Calculated properties

La on Ta's site in amorphous Ta50N32O18, mean over sites by r2SCAN (remark: not checked against measurements; a learned potential made the glass; some hops differ from the host atom's; only 2 sites gave a value; sites were chosen for an easy hop of the host's atom) → binding energy to a neighbouring Ta vacancy (positive if they attract) 1.29 eV, activation energy of the vacancy hop relative to Ta's own (barrier difference less binding) -2.43 eV
Ni(CO)4* dissociation to Ni(CO)3* and CO* on Al–Ni-terminated NiAl(110) with an adlayer of 12.8 Al atoms nm⁻², in-plane cell area 0.94 nm² by rev-vdW-DF2 (remark: this method puts whole depositions too far uphill; the surface itself rearranges; an adsorbed state may be short-lived) → reaction energy (each species adsorbed separately) -0.34 eV
Sb2Te3 [R-3m], tetradymite structure by r²SCAN+rVV10 → lattice constant a 4.292 Å, lattice constant c 31.008 Å
hydroxylated m-HfO2(-111) with terminal and bridging OH coverages of 2.3 and 2.3 nm⁻², Cl atom (in Cl4W; bonded to W) of the adsorbed product of the step O-H* + WCl5 → O-WCl4* + HCl, adsorbed at a surface density of 0.76 × 10¹⁴ per cm² by r²SCAN+rVV10 (remark: the product may have lower forms) → bond length Cl-W 2.30 Å, height above the adsorbate-free surface's top heavy atom 3.2 Å
amorphous indium gallium zinc oxide with an atomic ratio of In:Ga:Zn = 1:1:2, O atom (neighbours Ga at 1.86 Å (which has 4 O), Zn at 2.07 Å (4 O), Zn at 2.19 Å (4 O), In at 2.20 Å (5 O); 2.89 Å from the defect) at an O vacancy (charge 0; the missing O was bonded to 1 In, 1 Ga and 2 Zn; nearest metals Zn at 1.8 Å, In at 1.9 Å, Zn at 1.9 Å, Ga at 2.5 Å and Zn at 3.4 Å), convolved with a 1 eV broadening function, energies calibrated on the observed peak of ZnO by r²SCAN with half a core hole (remark: such values missed their lab check; a learned potential made the glass) → onset of the O K-edge absorption (where the cross-section reaches 0.25 Mb) 532.28 eV, centroid of the O K-edge absorption (over 528 to 548 eV) 538.18 eV, peak energy of the O K-edge absorption (1st of 2 peaks) 534.1 eV, peak energy of the O K-edge absorption (2nd of 2 peaks) 536.9 eV
amorphous Zr2Al2O7, reaction Zr-O + H2 → Zr-H + H-O of one molecule with one Zr-O bond, at one 2 Å bond picked for a low product, with the attacked Zr bonded to 6 O, and the leaving O to 3 Zr at angles of 103° and 126° to the bond by transition-state theory on r²SCAN+rVV10 (remark: not checked against measurements; a learned potential made the glass; other bonds change too; may be several orders of magnitude too high; the search is unsure in glasses with a metal; the attacked bond doesn't fully break; no tunnelling or back reaction) → log10 of the rate per bond in s⁻¹ (in equilibrium with the gas at 1 bar, 25 °C) -14.8
heavily Pb-doped 4H-SiC (P6_3mc) with 2.78% substitution on the Si sublattice (1.3×10²¹ cm⁻³), neutral dopant in a periodic supercell, hexagonal site with 4 C neighbors, undoped r2SCAN lattice parameters, 3m site symmetry, without SOC by TASK on r²SCAN geometries (remark: the same calculation in HSE06 missed its lab check; another form is close in energy, and other methods may prefer it) → computed change in the band gap on doping (between the host-like band edges) -0.042 eV
gaseous PO2, name: phosphorus dioxide by G0W0@ωB97X-D3(BJ)//ωB97X-D3(BJ) (remark: not checked against measurements) → binding energy of occupied level 1 (counted from the highest, with levels of like energy grouped) 11.7 eV, binding energy of occupied level 2 (counted from the highest, with levels of like energy grouped) 13.0 eV, binding energy of occupied level 3 (counted from the highest, with levels of like energy grouped) 13.4 eV, binding energy of occupied level 4 (counted from the highest, with levels of like energy grouped) 15.2 eV, binding energy of occupied level 5 (counted from the highest, with levels of like energy grouped) 15.3 eV, binding energy of occupied level 6 (counted from the highest, with levels of like energy grouped) 15.7 eV
amorphous Ga-Zn oxide (Ga:Zn = 5:1), O atom (bonded to 2 Ga and 1 Zn at 1.86 to 2.09 Å), defect-free, quenched sample 6 by r²SCAN with semicore states (remark: such values missed their lab check; a learned potential made the glass) → quadrupole coupling C_Q of ¹⁷O 5.56 MHz
amorphous In-Ga-Zn oxide (In:Ga:Zn = 5:1:6), O atom (neighbours Zn at 1.96 Å (which has 4 O), Zn at 1.98 Å (4 O), Zn at 2.03 Å (4 O), In at 2.20 Å (5 O); 2.44 Å from the defect) at an O vacancy (charge 0; the missing O was bonded to 2 In and 2 Zn; nearest metals In at 1.6 Å, In at 1.9 Å, Zn at 2.3 Å, Zn at 2.7 Å and Zn at 2.9 Å), 1 eV broadening, energy scale calibrated to ZnO's measured peak by r²SCAN with half a core hole (remark: such values missed their lab check; a learned potential made the glass) → onset of the O K-edge absorption (where the cross-section reaches 0.25 Mb) 531.88 eV, centroid of the O K-edge absorption (over 528 to 548 eV) 538.34 eV, peak energy of the O K-edge absorption (the only peak) 535.5 eV
hexagonal La2O3(0001) hydroxylated to 10.0 OH groups per nm², band of the O-H stretch of weakly hydrogen-bonded OH bonded to two La (one mode per cell) at the reacting site before the step O-H* + HfCl4 → O-HfCl3* + HCl, in-plane cell area of 1.2 nm² by PBEsol (remark: such values missed their lab check in r2SCAN+rVV10; one of several forms of this termination) → harmonic wavenumber 3680 cm-1
HZO [Pc, #7], C_O-Al_Hf pair, polar orthorhombic phase, Hf and Zr in alternate (001) planes, charge +3, at a 3-fold site of O, C1 symmetry, local vibrational mode: the 3rd highest of 3 by r2SCAN (remark: its lab check passed, but had no case like this; may lie within the host's longitudinal optical band) → harmonic wavenumber 811 cm-1, harmonic wavenumber (¹³C in place of ¹²C at the defect's C) 805 cm-1
gaseous InH3(NH3), name: amminetrihydridoindium by binary-encounter-Bethe (BEB) theory on G0W0 levels//ωB97X-D3(BJ) (remark: this method missed its lab check) → peak total electron-impact ionization cross section 9.19 Å²
InGaAs2, As PKA, CuAu-type ordered zincblende, Ga_2In_2 first-neighbour shell, 144 atoms, T = 0 K, direction [0.53 -1 -0.79] at 57° to the closest bond, passing 1.5 Å from the In atom 4.7 Å ahead, one MD run with a 11.9 eV recoil by r²SCAN molecular dynamics → potential energy over the perfect crystal's (at 62.29 fs) 7.36 eV, potential energy over the perfect crystal's (at 92.08 fs) 8.47 eV, potential energy over the perfect crystal's (at 135.87 fs) 9.35 eV, potential energy over the perfect crystal's (at 203.37 fs) 8.81 eV, potential energy over the perfect crystal's (at 300.87 fs) 9.35 eV, potential energy over the perfect crystal's (at 450.87 fs) 8.62 eV
adsorbed SiH3CH3 splitting into adsorbed CH3 and SiH3 on the C54-TiSi2(131) slab (Si/Ti-terminated, axes a < b < c) by harmonic transition-state theory on RPBE//rev-vdW-DF2 (remark: a lower path, on which other bonds change too, may exist) → log10 of the forward rate constant in s⁻¹ (200 °C) -1.5, log10 of the forward rate constant in s⁻¹ (300 °C) 0.9, log10 of the forward rate constant in s⁻¹ (400 °C) 2.5, log10 of the backward rate constant in s⁻¹ (300 °C, per site at unit coverages) -1.1, log10 of the reaction probability per collision from the gas (300 °C) -12.4
substitutional Fe_Hf defect at the (010) 180° domain wall of Pca2_1 Hf0.5Zr0.5O2, tetragonal distortion in antiphase across a Pbca-like boundary, polar layers not offset, cation planes alternating along the c axis, net charge -1, defect at nonpolar parent coordinates (0, 0, 0), 53 Å² of boundary per defect, boundary motion with O traversing the cation plane by PBEsol on r²SCAN+rVV10 geometries (remark: not checked against measurements; uncorrected for its images' field, which can attract the wall) → barrier for the wall to step through the defect (easier direction) 0.749 eV, barrier for the wall to step through the defect (harder direction) 0.775 eV, highest overall climb for the wall to pass the defect (easier direction) 0.788 eV, highest overall climb for the wall to pass the defect (harder direction) 0.790 eV